ordered Sr0.25Ca0.75Te (#65), missing Te atom, site multiplicity 4, Wyckoff letter i, coordinates 0, 0.25, 0
functional: r²SCAN+rVV10 with HSE06 band edges
remark: further charges may be stable
ZPL position for electron capture by a center of charge +2: 1.26 eV
lattice relaxation energy for electron capture by the +2 charge state: 0.36 eV
average phonon energy ⟨ħω⟩ for electron trapping at a defect of charge +2: 19 meV
lower bound to the Huang-Rhys S factor for electron capture at a centre in charge state +2: 19.3
classical barrier for nonradiative electron capture in the +2 charge state: 0.56 eV
luminescence band maximum for radiative capture of an electron by the defect with charge +2: 0.90 eV